A neutral Se-on-S antisite (next to 3 Cd and 3 Pb) in Pb2CdS2Se (space group P3m1) (24-atom cell, from the pure elements) was studied in r2SCAN meta-GGA (remark: doubtful: it includes the strain energy of another functional's geometry), where its formation energy equals 0.0 eV.

Within DFT (PBEsol), a neutral selenium antisite on the magnesium site in a sheet of MgNSe₃ (30-atom supercell, elemental reference states) is found to have a formation energy of 2.8 eV.

Within PET-OMat-S (machine-learned potential), a neutral titanium vacancy in α-TiCl₃ (space group R-3, rhombohedral) (32-atom cell, Ti-rich growth conditions) (remark: doubtful: it includes the strain energy of another functional's geometry) is found to have a formation energy of 2.6 eV.

Within DFT (PBEsol), neutral copper at an interstitial site in In₄Sb₃As (space group P-43m, cubic) (32-atom supercell, elemental reference states) (remark: doubtful) is found to have a formation energy of 1.1 eV.

Within PBEsol+D3, a neutral indium vacancy (next to 2 As and 2 P) in In₄PAs₂Sb (space group Amm2, orthorhombic) (32-atom supercell, elemental reference states) (remark: doubtful: it includes the strain energy of another functional's geometry) is found to have a formation energy of 3.7 eV.

Within MACE-MPA-0 (machine-learned potential), a neutral Se vacancy in La2O2Se (space group P-3m1) (30-atom cell, from the pure elements) is found to have a formation energy of 4.5 eV.

Within optB88-vdW, a neutral aluminum antisite on the scandium site (site 1 of 2) in ScAlN₂ (space group C2/m, monoclinic) (24-atom supercell, elemental reference states) (remark: doubtful: it includes the strain energy of another functional's geometry) is found to have a formation energy of 1.2 eV.

Within vdW-DF-cx, a neutral tellurium vacancy (site 5 of 7) in Ge₂Sb₄SeTe₇ (space group P1, triclinic) (28-atom supercell, elemental reference states) (remark: doubtful: it includes the strain energy of another functional's geometry) is found to have a formation energy of 1.5 eV.

Within DFT (PBEsol), a neutral chlorine vacancy (5-fold site) in Suzuki-type Na₆MnCl₈ (30-atom supercell, elemental reference states) is found to have a formation energy of 4.1 eV.

A neutral O vacancy (4-fold site) in LaYO3 (space group P3m1) (30-atom cell, from the pure elements) was studied in MACE-MPA-0 (machine-learned potential), where its formation energy equals 5.9 eV.

Within DFT-LDA, a neutral nitrogen vacancy (site 3 of 8) in SnGe₃Si₂N₈ (space group Pm, monoclinic) (42-atom supercell, elemental reference states) (remark: doubtful: it includes the strain energy of another functional's geometry) is found to have a formation energy of 4.7 eV.

A neutral niobium vacancy in NbTi₃Si₄ (space group Pmmm, orthorhombic) (32-atom supercell, elemental reference states) was studied in DFT (PBEsol) (remark: doubtful: it includes the strain energy of another functional's geometry), where its formation energy equals 1.9 eV.

Within r2SCAN meta-GGA, a neutral germanium self-interstitial in Si₆C₅Ge (space group Pmm2, orthorhombic) (48-atom supercell, elemental reference states) is found to have a formation energy of 5.9 eV.

Neutral oxygen at an interstitial site in FeB-type TiB (32-atom cell, Ti-rich growth conditions) was studied in r2SCAN meta-GGA, where its formation energy equals -2.6 eV.

A neutral O vacancy (site 2 of 3) in LiAl5O8 (space group Pmna) (28-atom cell, from the pure elements) was studied in SevenNet-0 (machine-learned potential), where its formation energy equals 7.7 eV.

Within DFT (PBE), a neutral cadmium antisite on the tellurium site (next to 1 Cd and 3 Hg) in CdHgTe₂ (space group P3m1, trigonal) (36-atom supercell, elemental reference states) (remark: doubtful: it includes the strain energy of another functional's geometry) is found to have a formation energy of 1.8 eV.

A neutral silicon vacancy in TiSiO₄ (space group F-43m, cubic) (24-atom supercell, elemental reference states) was studied in DFT (PBEsol), where its formation energy equals 16.8 eV.

Within optB88-vdW, a neutral silicon vacancy in HfSiSe (space group P4/nmm, tetragonal) (24-atom supercell, elemental reference states) (remark: doubtful: it includes the strain energy of another functional's geometry) is found to have a formation energy of 2.1 eV.

A neutral indium antisite on the antimony site in InSb (space group P3m1, trigonal) (36-atom cell, Sb-rich growth conditions) was studied in r2SCAN meta-GGA (remark: doubtful: it includes the strain energy of another functional's geometry), where its formation energy equals 1.9 eV.

A neutral molybdenum vacancy in WMoN₂ (space group Pmc2₁, orthorhombic) (32-atom supercell, elemental reference states) was studied in optB88-vdW (remark: doubtful: it includes the strain energy of another functional's geometry), where its formation energy equals 0.4 eV.

A neutral silver vacancy in Li₂AgIn (space group F-43m, cubic) (32-atom supercell, elemental reference states) was studied in DFT (PBEsol), where its formation energy equals 1.2 eV.

A neutral tin vacancy in cubic BaSnO₃ (40-atom supercell, elemental reference states) was studied in PBE+D3(BJ) (remark: doubtful: it includes the strain energy of another functional's geometry), where its formation energy equals 10.1 eV.

Within PBEsol+D3(BJ), a neutral aluminum vacancy in Ga₂AlAs₂Sb (space group Imm2, orthorhombic) (30-atom supercell, elemental reference states) (remark: doubtful: it includes the strain energy of another functional's geometry) is found to have a formation energy of 2.5 eV.

Within r2SCAN+D3(BJ)-ATM, a neutral sulfur vacancy (site 1 of 4) in WMo₃S₈ (space group Pmm2, orthorhombic) (24-atom supercell, elemental reference states) is found to have a formation energy of 3.4 eV.